DFT results

La$_4$Sb$_3$ in I4/mmm, No. 139 by GGA-PBEsol → shear modulus 29 GPa, Young's modulus 74 GPa
LaO(O2) in Cmcm, (010) surface by r²SCAN → surface energy 0.32 J/m²
MgPt$_6$Al in Fm$\bar{3}$m, No. 225 by r²SCAN → formation energy -0.68 eV per atom
Li$_3$PS$_4$ in Pna2$_1$, No. 33 by r²SCAN → formation energy -1.07 eV per atom
Zr4AlC4O in I4/m by r²SCAN → volume 12.4 Å³ per atom
CaAl$_3$ in R$\bar{3}$m, No. 166, (02$\bar{2}$1) face by r²SCAN → surface energy 0.93 J/m²
Mg$_5$Ag$_2$P$_4$ in I$\bar{4}$2m, No. 121 by HSE → calculated least direct gap 1.77 eV
6H-GaAs in P6$_3$mc, No. 186, (11$\bar{2}$0) face by r2SCAN+rVV10 → surface energy 0.82 J/m² [lab value: GaAs (zinc-blende, F-43m): surface energy = 0.86 J/m² ((110) face)]